Simulation summary

Task: estimate the LDA result for perovskite (SrTiO3)_8 containing 4 substitutional Ca at Sr positions (one quasi-random cell, (001) film clamped to the lattice of SrVO3, space group Pm, pseudocubic axes a ≤ b, single domain at 0 K and fixed strain) (remark: the same calculation in r2SCAN+rVV10 missed its lab check; the perovskite cell's tilts and polarity may come from its cation order; for one orientation of the dopants; seems to include a switch that may be irreversible; the cell is polar, so this may be a frozen ferroelectric's response; r2SCAN+rVV10 missed a lab check of how strain shifts anatase's soft mode; omits the quantum motion that keeps real SrTiO3 non-polar).
Answer: field-induced polarization perpendicular to the film at 1 MV/cm, for the softer field polarity 52.50 μC/cm2 and ESD (1 MV/cm, field normal to film, softer sense) 2.51 J/cm³

Q: What does scalar-relativistic MP2 give for the S–Tc pair (neutral atoms, isolated) (lowest electronic state found, relative to the separate atoms) (remark: not checked against measurements)?
A: The interaction energy at a separation of 0.3 Å is 4940.5 eV, the interaction energy at a separation of 0.35 Å is 3445.0 eV, the interaction energy at a separation of 0.4 Å is 2436.3 eV, the interaction energy at a separation of 0.45 Å is 1733.8 eV, the interaction energy at a separation of 0.5 Å is 1267.5 eV and the interaction energy at a separation of 0.6 Å is 729.3 eV.

Q: What does r2SCAN+rVV10 give for scandium-doped HfO2 in the polar Pca2_1 phase, Sc on 12.5% of cation sites with compensating V_O on 3.12% of O sites ((111) film at -2% biaxial strain, one quasi-random Hf28Sc4O62 cell) (remark: not checked against measurements)?
A: The ⟨ε^S⟩, static relative permittivity is 21.3, the low-frequency dielectric constant along the growth direction at constant strain is 22.3, the one third of the trace of the optical dielectric tensor is 4.68, the κ along the long axis a (static, fixed strain) is 18.5, the b-axis static k value at fixed strain is 20.9 and the static relative permittivity εr along the polar c-axis at constant strain is 24.5.

Q: What does LAK on r2SCAN geometries give for an O atom (bonded to 3 Ga at 1.88 to 1.89 Å) in a-In–Ga–Zn–O with cation ratio In:Ga:Zn = 1:2:1 (defect-free, quenched sample 2) (remark: such values missed their lab check; a learned potential made the glass)?
A: The ¹⁷O quadrupole coupling C_Q (eQV_zz/h) is 5.33 MHz.

Q: What does ωB97M(2)//PBE0-D3(BJ) give for the gas-phase reaction Hf(CF3)Cl3 → HfCl3 + CF3 (remark: not checked against measurements)?
A: The BDE at 298 K is 300.1 kJ/mol.

Q: What does r²SCAN give for GaAs (F-43m) with O on 1.56% of the As sites (3.4×10²⁰ cm⁻³) (periodic array of neutral dopants, at the undoped r2SCAN lattice) (remark: not checked against measurements)?
A: The calculated bandgap shift caused solely by the dopants' lattice strain is 0.055 eV.

Task: estimate the scalar-relativistic LDA result for the Mo–In pair (neutral atoms, isolated) (lowest electronic state found, relative to the separate atoms) (remark: not checked against measurements).
Answer: interaction energy at a separation of 0.8 Å 580.0 eV, interaction energy at a separation of 0.9 Å 353.0 eV, interaction energy at a separation of 1 Å 224.0 eV, interaction energy at a separation of 1.1 Å 146.4 eV, interaction energy at a separation of 1.2 Å 97.26 eV and interaction energy at a separation of 1.3 Å 65.02 eV

Task: estimate the HSE06 result for F_i-V_Ge in zinc-blende SiGe in F-43m (an ordered alloy, net spin 2 μB at charge -1 and 1 μB at charge -2) (remark: the spin is unsure; such energies were too low in their lab check).
Answer: vertical photoionization energy for electron emission from charge state -2 0.24 eV and vertical photoluminescence energy for hole capture at charge -2 0.85 eV

Task: estimate the DD-r2SCAN + one-dimensional multiphonon theory with HSE06 coupling result for Ga on Ge's site next to a vacancy of Ge in diamond-cubic Ge in Fd-3m (net spin 0 μB at charge -1 and 1 μB at charge -2) (remark: the spin is unsure; depends on the cell's size; such values missed their lab check badly, and real capture can be far faster).
Answer: σn(T = 300 K) for direct multiphonon capture of an electron at a defect of charge -1 2.3e-23 cm²

Q: What does PBE0-D3(BJ)//ωB97X-D3(BJ) give for the gas-phase dissociative electron attachment e⁻ + Sn(O)Me2 → SnMe2⁻ + O (remark: not checked against measurements)?
A: The thermochemical threshold at 0 K is 2.76 eV.

Q: What does harmonic transition-state theory on RPBE//rev-vdW-DF2 give for Si2H6* → 2 SiH3* on Si-precovered Ru(0001) (11.8 Si/nm²) (1.02 nm² cell) (remark: the layer has a lower arrangement that the search missed; a lower path, on which other bonds change too, may exist; the reactant is unbound in this method, so this means little)?
A: The log10 of the forward rate coefficient in s⁻¹ at 200 °C is 1.8, the log10 of the forward rate coefficient in s⁻¹ at 300 °C is 3.5 and the log10 of the forward rate coefficient in s⁻¹ at 400 °C is 4.6.

Task: estimate the scalar-relativistic r2SCAN result for the O–Fe pair (neutral atoms, isolated) (lowest electronic state found, head-on collision, by centre-of-mass energy) (remark: not checked against measurements).
Answer: distance of closest approach at 1 eV 1.218 Å, distance of closest approach at 3 eV 1.179 Å, distance of closest approach at 10 eV 1.082 Å, distance of closest approach at 30 eV 0.924 Å, distance of closest approach at 100 eV 0.719 Å and distance of closest approach at 300 eV 0.548 Å